Simulation summary

| Formula | Case | Method | Remark | Bonded Ru–H distance [Å] | Ru-Ru bond length (min) [Å] | d_max(Ru–Ru) [Å] |
|---|---|---|---|---|---|---|
| bare Ru(0001) | surface Ru atom (bonded to H and 9 Ru; level with the adsorbate-free surface's top heavy atom; one of 2 alike) beside reacted SiH2(NEt2)2 (split into C8H20N2Si (on Ru) and 2 × H (on Ru)), coverage 0.63 per nm² | r2SCAN+rVV10 | other products may be lower | 1.97 | 2.56 | 2.75 |